Simulation summary

compound & space group & system & functional & remark & result \\
\hline
amorphous InGaZnO4 cooled from the melt at 3 K/ps & - & Zn atom (bonded to 4 O; 2.82 Å from the defect) at an O vacancy (charge 0; the missing O was bonded to 1 In, 1 Ga and 2 Zn; nearest metals Ga at 1.7 Å, Zn at 1.7 Å, In at 2.6 Å, Zn at 2.8 Å and Ga at 3.7 Å) & r2SCAN & not checked against measurements; a learned potential made the glass; with the core hole its sign may differ & Zn 1s binding energy shift without final-state effects, relative to the Zn average in the defect-free film 0.34 eV; initial-state Zn 1s core-level shift (CLS) from the same atom's binding energy in the pristine structure 0.66 eV \\
α-quartz SiO2 & P3221 & C on O's site next to Mg on Si's site, charge 0, spin 1, about C1 symmetry, nucleus: O with 2 Si at 1.61 to 1.62 Å, 2.84 Å from the atom with the most spin & r2SCAN on HSE06 geometries & the ground state is unsure; in a test radical the isotropic part was over 25% off the all-electron value & ¹⁷O A_iso -7.68 MHz; ¹⁷O anisotropic HFCC A_aniso (A∥ = A_iso + 2A_aniso) -3.27 MHz \\
N2H4 on NH2/H-terminated Si(100)-(2×1), one of each per dimer, with the NH2 groups all on one side of the dimer row & - & intact molecule, surface coverage 0.85 nm^-2 & r2SCAN+rVV10 & not checked against measurements & adsorption energy E_ads (negative = exothermic) -0.51 eV \\
[001] asymmetric tilt Σ5 (110)/(7-10) GB of fcc-Cu & - & - & PBEsol & the same calculation in r2SCAN missed its lab check & grain boundary formation energy 1.091 J/m^2 \\
Sc/Ta co-doped tetragonal ZrO2 (P42/nmc) with 6.25% Sc and 6.25% Ta on the cation sites & - & fully relaxed, single Zr28Sc2Ta2O64 SQS & r2SCAN+rVV10 & - & average transverse effective charge Z*_T of Sc 4.07 e; average transverse effective charge Z*_T of Zr 5.45 e; average transverse effective charge Z*_T of Ta 6.29 e; average transverse effective charge Z*_T of O -2.71 e \\
an adlayer of atomic Al on Mo(111) & - & 1.2 nm² cell & optB88-vdW//rev-vdW-DF2 & not checked against measurements; lies above a mixture of thinner and denser layers in rev-vdW-DF2 & adsorbate formation energy averaged over the layer, 2.5 nm⁻², taking Al(s) as the zero of energy for Al -1.36 eV \\
amorphous HfO2 film surface with an areal OH density of 6.7/nm² & - & reaction InMe3 → InMe2* + Me* (InMe3 = trimethylindium), 1.19 nm² slab cell, gas phase at 10 Pa & transition-state theory on rev-vdW-DF2//r2SCAN+rVV10 & this method missed its lab check on sticking probabilities; one patch of a glass that a learned potential made; the product can fall back, so it assumes a further step that takes 1 s; the saddle may be that of another motion; with estimated vibrations & log10 of the net rate per site in s⁻¹ at 150 °C, for this reaction in the absence of competing ones -6.8; log10 of the net rate per site in s⁻¹ at 250 °C, for this reaction in the absence of competing ones -8.3; log10 of the net rate per site in s⁻¹ at 350 °C, for this reaction in the absence of competing ones -9.4; log10 of the net rate per site in s⁻¹ at 450 °C, for this reaction in the absence of competing ones -10.1 \\
In-Ga-Zn oxide (amorphous, 3:1:1 metal atomic ratio) & - & In atom (bonded to 5 O; 3.60 Å from the defect) at interstitial H (charge -1; as H on metal; nearest metals Zn at 1.6 Å, Zn at 1.7 Å, In at 2.6 Å, In at 2.7 Å and In at 3.5 Å) & r2SCAN & such values missed their lab check, which had only other elements; a learned potential made the glass; usually not the lowest form at this charge; includes a lasting rearrangement of the glass & C_Q (e²qQ/h) of ¹¹⁵In -276 MHz; quadrupolar asymmetry parameter η_Q 0.76 \\
(111) facet of NiSi, Ni/Si-terminated, with adsorbed CH3O & - & lateral cell area: 1.16 nm² & rev-vdW-DF2 & not checked against measurements & average formation energy ΔE_form per adsorbed species at 0.9 adsorbates/nm², with gaseous CH4, H2O and H2 as references -0.37 eV; average formation energy ΔE_form per adsorbed species at 2.6 adsorbates/nm², with gaseous CH4, H2O and H2 as references -0.37 eV; average formation energy ΔE_form per adsorbed species at 4.3 adsorbates/nm², with gaseous CH4, H2O and H2 as references -0.20 eV; average formation energy ΔE_form per adsorbed species at 5.2 adsorbates/nm², with gaseous CH4, H2O and H2 as references -0.17 eV; average formation energy ΔE_form per adsorbed species at 7.8 adsorbates/nm², with gaseous CH4, H2O and H2 as references 0.05 eV \\
F-terminated Si0.5Ge0.5(100)-(2×1) surface with one F per dimer atom & - & etch step (*Si)SiF3 + F(g) → *Si• + SiF4(g) (F• breaking the last Si-Si back bond; once the site has reacted with 2 F2), initial bond lengths of one Si at the site: Si–F 1.56, 1.59 and 1.60 Å, Si–Si 2.34 Å, 1.22 nm² surface cell & RPBE//r2SCAN+rVV10 & not checked against measurements; its electronic state is in doubt; one random arrangement of the alloy & E(adsorbed products) − E(separated reactants) -4.72 eV; E_des of the gaseous product -0.21 eV \\
Ti substituting for Si at the coincidence interface of Si-terminated CoSi2(111) with Ta-terminated WC-type TaN(0001) & - & one solute atom per 0.86 nm², matched at 7:12 surface cells, rotated by 10.9°, TaN strained by -2.2% and -2.2% & r2SCAN & this method missed its lab check; an idealized interface, with no sites tried inside the TaN; the conductor would break within itself first & change in ideal work of separation per segregant atom, Rice-Wang thermodynamic model, segregant on the TaN fracture surface (negative if embrittling) 2.58 eV; ΔW_sep (solute on the TaN fracture surface) 0.48 J/m^2 \\
adsorbed CH2OH on a ruthenium (10-15) surface already covered with 1.8 ethylbenzene molecules per square nanometer & - & 1.69 nm² cell, PhEt: ethylbenzene & RPBE//rev-vdW-DF2 & the same calculation in rev-vdW-DF2 missed its lab check on clean surfaces; the clean surface's cell may differ in width & ΔE_ads relative to the clean surface (positive = weaker adsorption) 0.32 eV \\
HfO2 (polar orthorhombic Pca2₁) doped with Nd on 6.25% of the cation sublattice and charge-balanced by vacancies on 1.56% of O sites & - & zero external stress, one special quasi-random Hf30Nd2O63 cell, domain-wall-free switching with interchange of the spacer and polar layers & r2SCAN & the same calculation in r2SCAN+rVV10 missed its lab check; another path to the same state is lower; real films switch at far lower fields & intrinsic switching field from the maximum slope of the energy path, forward 12.4 MV/cm; intrinsic switching field from the maximum slope of the energy path, backward 9.7 MV/cm \\
fluorite-type CoSi2 & Fm-3m & Sb substituting for Co & PBEsol & not checked against measurements & relaxation volume 20.7 Å^3; biaxial strain coefficient of the formation energy, (001) plane, tensile strain positive -196 meV/%; dE_f/dε (uniaxial stress ∥ [100], tensile ε > 0) -61 meV/% \\
4H-SiC & - & In substituting for Si, 4H, hex. Si site, net charge -1, excl. free-carrier scattering, orientation avg. & HSE06 (partly with r2SCAN force constants) + T-matrix and Boltzmann transport & the same calculation in r2SCAN missed its lab check on dopants that give free carriers; the defect's scattering is probably a little low; rough, as it's largely extrapolated to long waves; from a small supercell, whose images affect the defect strongly & phononic thermal conductivity at 300 K with 1 × 10²¹ defects per cubic centimetre 60.7 W/mK \\
dissociative electron attachment to gas-phase AsOCl2 yielding AsCl2⁻ + O & - & - & B2GP-PLYP-D3(BJ)//ωB97X-D3(BJ) & not checked against measurements; a ground state's spin is unsure & thermodynamic threshold (T = 0 K) 1.42 eV \\